Computed values

## an isolated pair of neutral H and Sr atoms, lowest electronic state found, relative to the separate atoms
scalar-relativistic LDA results
remark: not checked against measurements
interaction energy ΔE_int at 0.25 Å: 501.7 eV
interaction energy ΔE_int at 0.3 Å: 343.5 eV
interaction energy ΔE_int at 0.35 Å: 248.2 eV
interaction energy ΔE_int at 0.4 Å: 185.3 eV
interaction energy ΔE_int at 0.45 Å: 140.8 eV
interaction energy ΔE_int at 0.5 Å: 108.0 eV

## single gas-phase pair of neutral Zn and Sr atoms, lowest electronic state found, relative to the separate atoms
scalar-relativistic ωB97M-V results
remark: not checked against measurements
interaction energy ΔE_int at 0.6 Å: 1033.5 eV
interaction energy ΔE_int at 0.7 Å: 569.8 eV
interaction energy ΔE_int at 0.8 Å: 328.9 eV
interaction energy ΔE_int at 0.9 Å: 201.0 eV
interaction energy ΔE_int at 1 Å: 128.7 eV
interaction energy ΔE_int at 1.1 Å: 84.88 eV

## otherwise clean Si(001)-2×1, reaction SH* → S* + H* (decomposition of an adsorbed fragment; the group's H moves to a surface Si atom that is two bonds from its site, and its S atom bonds to a surface Si atom that is two bonds from its site) at the two atoms of one dimer (Si-SH and Si-H), 2.36 nm² cell
HSE06-D3(BJ)//r²SCAN+rVV10 results
remark: not checked against measurements; its electronic state is in doubt
ΔrE: -0.26 eV
ΔEr to the product at the lowest-energy site found: -0.47 eV

## an extra Ru atom in amorphous Hf2Si2O5N2, charge +3, mean over cells' lowest sites
r2SCAN results
remark: a learned potential made the glass
QB(Ru): 1.36 e
total magnetisation: 3 μ_B

## OH-terminated amorphous SiO2 (4.1 OH nm⁻²), loss peak (mostly the Si-O stretch of OH bonded to Si) in the infrared difference spectrum (after less before, reacting groups only, field normal to the surface, 20 cm-1 line width) of the step O-SiHCl2* + H2O → O-SiHCl(OH)* + HCl (earlier: SiHCl3 binds at O-H and loses Cl as HCl), 1.5 nm² cell
r²SCAN+rVV10 results
remark: such values missed their lab check in r2SCAN+rVV10; one small patch, and a learned potential made the glass; the product may have lower forms
harmonic frequency: 994 cm^-1

## a free-standing (210) film of 3 cation layers cut from antipolar orthorhombic (Pbca) ZrO2, indexed on a 10.1 × 5.3 × 5.1 Å cell, bare
LDA on r²SCAN+rVV10 geometries results
remark: not checked against measurements; it may have no barrier to the lower form; only metastable
surface formation energy (mean of both faces): 1.95 J/m^2
E − E(bulk monoclinic P21/c): 1530.5 meV per cation
magnitude of the vacuum-level step across the film: 0.23 eV

## amorphous multicomponent oxide with In, Ga and Zn cations in a mole ratio of 4:2:3, O atom (bonded to 3 In and 1 Ga; to 2 In and 1 Ga without the defect; 2.97 Å from the defect) at interstitial H (charge +1; as a hydroxyl; nearest metals Zn at 2.4 Å, In at 2.5 Å, Zn at 2.6 Å, In at 2.7 Å and Ga at 3.0 Å)
r2SCAN results
remark: not checked against measurements; a learned potential made the glass; without the cell's charged background, about 0.2 eV higher per unit of positive charge; with the core hole its sign may differ
initial-state contribution to the O 1s binding energy shift from the average over O atoms in the defect-free film: 0.55 eV
initial-state oxygen 1s core-electron binding energy minus that of the same atom without the defect: 0.23 eV

## Nb_W in free-standing monolayer 2H-WSe2
HSE06 results
remark: such sites, shapes and spins missed their lab check
total spin magnetization for charge state +1: 0.0 μ_B
Nb–Se bond length to the nearest neighbor (q = +1): 2.55 Å
net atomic charge of Nb from Bader analysis, charge state +1: 1.50 e
total spin magnetization for charge state 0: 1 μ_B
Nb–Se bond length to the nearest neighbor (q = 0): 2.55 Å
net atomic charge of Nb from Bader analysis, charge state 0: 1.50 e

## the (114)[1-10] symmetric tilt grain boundary in θ-CuAl2
r2SCAN results
remark: may include another fault beside the boundary
nearest-neighbour Al–Al spacing (minimum): 2.63 Å
minimum Al-Cu internuclear distance: 2.41 Å
nearest-neighbour Cu–Cu spacing (minimum): 2.34 Å

## clean platinum (111) surface, tricarbonyl(trimethylenemethane)ruthenium adsorbed, 1.07 nm² cell
RPBE//r²SCAN+rVV10 results
remark: not checked against measurements; its electronic state is in doubt; the adsorbed molecule has a nearly broken bond
molecular adsorption energy (negative if bound): -1.03 eV

## amorphous multicomponent oxide with In, Ga and Zn cations in a mole ratio of 4:1:1, O atom (bonded to 2 In and 2 Zn; 2.91 Å from the defect) at interstitial H (charge -1; as a hydroxyl; nearest metals Zn at 2.3 Å, Ga at 2.5 Å, In at 2.5 Å, Zn at 2.7 Å and Ga at 2.8 Å)
HSE06 on r²SCAN geometries results
remark: such values missed their lab check; a learned potential made the glass; it may ionize in a larger cell; metals trap two of the electrons, and in HSE06 such forms are almost never as stable as charge +1; the sign means little, as η is near 1
¹⁷O C_Q: -2.09 MHz

## gas-phase DEA reaction CuCl(OH2) + e⁻ → Cu(OH2) + Cl⁻
CCSD(T)//ωB97X-D3(BJ) results
remark: not checked against measurements
thermochemical threshold at 0 K: 1.31 eV

## bare monoclinic HfO2(-111), ordered monolayer of the sulfonic acid C4H10O3S (R-SO3H → RSO3* + H*, R = butyl, H* on a surface anion), 2.29 molecules per nm², 1 per cell
r²SCAN+rVV10 on rev-vdW-DF2 geometries results
remark: not checked against measurements
ΔE_rxn per molecule (vs uncoated surface + gas, negative if favourable): -3.76 eV

## gas-phase formation of CoHCl and BH2Cl from CoCl2 and BH3 via ligand exchange
r²SCAN-D4//ωB97X-D3(BJ) results
remark: not checked against measurements
reaction enthalpy ΔHr (298 K): 64.3 kJ/mol

## wurtzite GaN, O in an interstitial position (O_i), net spin 1 μB at charge -1 and 0 μB at charge -2, in a metastable form at charge -1
HISS results
remark: one charge is never the lowest (negative U); such values missed their lab check
vertical luminescence energy for conduction-band electron capture, initial defect charge -1: 0.55 eV
vertical photoionisation energy for electron release from charge state -2: 2.85 eV
vertical photoluminescence energy for hole capture at charge -2: 1.20 eV
optical ionization energy (vertical) for hole detrapping from charge -1: 3.51 eV

## Al(iPr)3 adsorbed on hydroxylated α-Al2O3(0001), with 15.3 bridging OH per nm², coverage 0.73 per nm², intact
ωB97M-V//r²SCAN+rVV10 results
remark: not checked against measurements
electronic adsorption energy ΔE_ads, exothermic negative: -1.74 eV